(11-20) AlB2-type ZrB2 surface (space group P6/mmm, #191), 7.8 Å thick film | LDA | mean nearest-neighbour distance: 1.984 Å | extent of the slab's atomic coordinates along the surface normal: 6.397 Å | minimum distance between any two atoms: 1.702 Å
cubic MnPtSb (manganese platinum antimonide) (space group F-43m, #216), (110) facet, 6.5 Å thick film | GGA-PBEsol | mean nearest-neighbour distance: 2.603 Å | extent of the slab's atomic coordinates along the surface normal: 4.703 Å | minimum distance between any two atoms: 2.519 Å
IrO2 (space group P42/mnm), (001) surface, 7.9 Å film | GGA-PBEsol | mean nearest-neighbour distance: 1.924 Å | extent of the slab's atomic coordinates along the surface normal: 6.347 Å | minimum distance between any two atoms: 1.891 Å
(001) tetragonal W-Ni compound WNi4 surface (space group I4/m, #87), 7.1 Å thick film | GGA-PBE | mean nearest-neighbour distance: 2.457 Å | extent of the slab's atomic coordinates along the surface normal: 5.260 Å | minimum distance between any two atoms: 2.440 Å
(100) orthorhombic Ca-Au compound Ca3Au surface (space group Pnma, #62), 3.9 Å thick film | GGA-PBEsol | mean nearest-neighbour distance: 3.043 Å | extent of the slab's atomic coordinates along the surface normal: 3.345 Å | minimum distance between any two atoms: 2.950 Å
hexagonal Ba2PtAuAs2 (barium platinum gold arsenide) (space group P-6m2, #187), (11-20) facet, 4.5 Å thick film | GGA-PBE | mean nearest-neighbour distance: 2.699 Å | extent of the slab's atomic coordinates along the surface normal: 2.912 Å | minimum distance between any two atoms: 2.420 Å
(11-20) trigonal Ga2AlP2As surface (space group P3m1, #156), 9.8 Å thick film | GGA-PBEsol | mean nearest-neighbour distance: 2.355 Å | extent of the slab's atomic coordinates along the surface normal: 8.506 Å | minimum distance between any two atoms: 2.313 Å
CaCo2As2 (calcium cobalt arsenide), thin (101)-oriented layer, film thickness ~7 Å, plane indexed on the ordered lattice, Si replacing the outermost As atoms | GGA-PBEsol | mean nearest-neighbour distance: 2.317 Å | thickness t measured between outermost atomic centres: 6.278 Å | nearest-neighbor distance between a substituted site and the rest of the film: 2.122 Å